At the HSE06 level, BaZn (space group #221) (remark: without LO-TO splitting) shows a highest phonon wavenumber at q = 0 (without LO–TO splitting) of 98 cm⁻¹.